DFT results

| compound | space group | system | theory | result |
|---|---|---|---|---|
| TiAg2K2S4 | C222 | - | DFT-LDA | calculated maximum bandgap in the neighbourhood of the Fermi energy 1.537 eV; calculated E_gap (HOMO-LUMO) 1.537 eV |
| VMgO3 | Cmcm | Sb substitutional on Mg, 1/6 substitution | HSE06 hybrid DFT | calculated maximum bandgap in the neighbourhood of the Fermi energy 2.788 eV; calculated E_gap (HOMO-LUMO) 2.788 eV; total spin moment m_s of the cell 7 μB; max. atomic spin moment m_s 1.553 μB |
| PtHf3S4Se4 | Cm | neutral S vacancy defect (site 1 of 4), simulation box of 24 atoms | evGW0@r2SCAN | calculated maximum bandgap in the neighbourhood of the Fermi energy 1.137 eV; calculated E_gap (HOMO-LUMO) 1.137 eV |
| glaserite-type Mo2NaK3O8 | P-3m1 | S substitutional on O (3-fold site), 1/24 substitution | r2SCAN meta-GGA | calculated maximum bandgap in the neighbourhood of the Fermi energy 3.876 eV; calculated E_gap (HOMO-LUMO) 3.876 eV |